DFT results

Crystal	Symmetry	Case	Functional	Remark	Result
clean W(110) surface	-	reaction Zr(NMe2)4 → C8H23N4Zr* + H* (by C-H scission; Zr(NMe2)4 = tetrakis(dimethylamido)zirconium) at a full inhibitor layer of acetic acid (bound by AcOH → C2H3O2* + ½ H2; 7.4 per nm²), supercell area 1.48 nm², p_gas = 10 Pa	transition-state theory on rev-vdW-DF2//r2SCAN+rVV10	not checked against measurements; the inhibitors move aside, over an unknown barrier; with estimated vibrations	Arrhenius activation energy of the reaction from the adsorbed state at 250 °C 2.70 eV; log10 of the first-order rate constant for reaction of the adsorbed species, in s⁻¹, at 250 °C -18.1; log10 of the reverse rate constant in s⁻¹ at 250 °C 1.7; log10 of the reactive sticking probability at 250 °C -33.2
amorphous In-Zn oxide (In:Zn = 1:3)	-	Zn atom (bonded to 4 O; 2.91 Å from the defect) at interstitial H (charge -1; as a hydroxyl; nearest metals Zn at 2.6 Å, In at 2.7 Å, In at 2.8 Å, Zn at 2.9 Å and Zn at 2.9 Å)	HSE06 on r2SCAN geometries	such values missed their lab check; a learned potential made the glass; it may ionize in a larger cell; metals trap two of the electrons, and in HSE06 such forms are almost never as stable as charge +1	QCC C_Q for Zn-67 -18.4 MHz
polar Pca2₁ HfO2 with cation-site fractions of 3.12% Ca and 6.25% Nb	-	zero stress, one Hf29Nb2CaO64 special quasirandom structure (SQS)	r2SCAN+rVV10	-	Nb effective coordination number 6.6; average first-shell bond length of Nb 2.048 Å; Hf effective coordination number 6.7; average first-shell bond length of Hf 2.130 Å; Ca effective coordination number 6.8; average first-shell bond length of Ca 2.291 Å
transformation of surface-bound Ti(NH3)F4 into surface-bound Ti(NH2)(HF)F3 on the nitrogen/titanium-terminated (100) face of TiN	-	-	optB88-vdW//rev-vdW-DF2	the same calculation in rev-vdW-DF2 missed its lab check	activation barrier relative to the adsorbed reactant 1.53 eV
electron-induced loss of a singly charged chlorine cation from gas-phase GaCl3(AsH3) leaving neutral GaCl2(AsH3) and 2 free electrons	-	-	ωB97M-V//ωB97X-D3(BJ)	not checked against measurements	thermodynamic threshold (T = 0 K) 17.29 eV
amorphous InGaZnO4	-	O atom (neighbours Ga at 1.89 Å (which has 4 O), Ga at 1.90 Å (5 O), In at 2.08 Å (6 O)), defect-free, quenched sample 2, 1 eV broadening, energy scale calibrated to ZnO's measured peak	r2SCAN with half a core hole	not checked against measurements; a learned potential made the glass	σ_peak (O K-edge absorption, 1st of 2 peaks) 1.27 Mb; σ_peak (O K-edge, 2nd of 2 peaks) 0.98 Mb
gaseous Co(C2H4)	-	name: (ethylene)cobalt	B2GP-PLYP-D3(BJ)//ωB97X-D3(BJ)	not checked against measurements; a ground state's spin is unsure	adiabatic IP 5.40 eV; vertical electron affinity 0.35 eV; electron affinity E(optimized neutral) − E(optimized anion) 0.43 eV; vertical electron detachment energy of the anion 0.43 eV
P21/c Hf0.5Zr0.5O2 with 18.8% of the cations replaced by Si	-	zero stress, one Hf13Zr13Si6O64 special quasirandom structure (SQS)	DFT (LDA)	not checked against measurements	computed energy gap (counting any defect levels) 3.65 eV
monoclinic HfO2	-	defect pair of F at the O position and a vacancy on the Hf sublattice, charge -3, on the O site with 3 Hf at 2.04 to 2.14 Å, atom: O with 2 Hf at 1.92 to 1.98 Å, 2.2 Å from the defect	PBEsol ΔSCF on r2SCAN geometries	such values missed their lab check	O 1s XPS chemical shift vs. the equivalent site in the defect-free crystal -1.51 eV; O 1s core-level shift with respect to the site-averaged pristine bulk value -1.75 eV
wurtzite AlN with 16.7% Y on the cation sublattice	-	Al40Y8N48 SQS (one configuration), (0001) film strained biaxially by -3%, homogeneous +P to -P or reverse switching through the layered hexagonal structure	HSE06 on r2SCAN+rVV10 geometries	-	computed energy gap (at the transition state) 3.32 eV
silicon oxycarbide (amorphous, 9 at% C, 0 at% H, model formula Si42C10O64)	-	one triplet O2 molecule, at one cell's bottleneck, in a ring of 12 Si, 1 C and 11 O atoms, centred 2.94 Å from the nearest atom of the undisturbed glass, closest contact O to O 2.63 Å, at the transition state	r2SCAN+rVV10	the glass is a bond-switching model; the search can miss sites where the gas takes an electron or reacts; the barrier is only a lower bound for its path	harmonic vibrational frequency of the guest's highest mode with the glass atoms frozen 1600 cm⁻¹; harmonic wavenumber ν̃ of the 2nd highest guest mode in a rigid glass matrix 160 cm⁻¹; 3rd highest harmonic frequency from the guest-only partial Hessian 100 cm⁻¹; 4th highest harmonic vibrational wavenumber of the guest in the rigid glass 100 cm⁻¹; 5th highest harmonic vibrational wavenumber of the guest in the rigid glass 60 cm⁻¹
heavily germanium-doped 4H-SiC (P6_3mc) with 1.56% silicon-site substitution (7.6×10²⁰ cm⁻³)	-	periodic supercell, dopant charge state q = 0, h site next to 4 C, undoped r2SCAN cell parameters, site point group 3m, SOC not included	LAK on r2SCAN geometries	the same calculation in HSE06 missed its lab check; another form is close in energy, and other methods may prefer it	computed bandgap shift upon doping, measured between the host-like band edges 0.006 eV
aqueous [Ru(C4H3O6)(H2O)3]	-	octahedral, doublet, ligand bound by 1 alcohol O and 2 carboxyl O, protonated at alcohol O; ligand, in any protonation state: L-tartrate	B3LYP-D4/C-PCM with no outer waters	-	bond length from Ru to the ligand's alcohol O 1.918 Å; length of the shortest bond between Ru and a carboxyl O of the ligand 2.029 Å; longest bond distance between Ru and a carboxyl O of the ligand 2.037 Å; min. Ru–water bond length 2.118 Å; longest Ru–O(H2O) bond 2.130 Å
initially bare bixbyite In2O3(111), after adsorbing 10.1 HCl per nm²	-	1.78 nm² cell	r2SCAN+rVV10	a rebuilt layer, which a real surface needn't reach	broken back-bond count per simulation cell 17
Hf5Sn3	P63/mcm	r2SCAN structure	r2SCAN + Boltzmann transport with a constant relaxation time	this method missed its lab check on Hall coefficients for a constant mean free path	ordinary low-field Hall coefficient RH for B ∥ a at 295 K (negative for electrons) -0.874 ×10⁻¹⁰ m³/C; low-field ordinary Hall coefficient RH at 295 K for B ∥ c 12.8 ×10⁻¹⁰ m³/C; direction-averaged ordinary low-field Hall coefficient RH at 295 K (negative for electrons) 3.69 ×10⁻¹⁰ m³/C
gaseous Ru(allyl)Br	-	name: (allyl)bromoruthenium	ωB97M-V//ωB97X-D3(BJ)	-	ground-state spin multiplicity (2S + 1) 3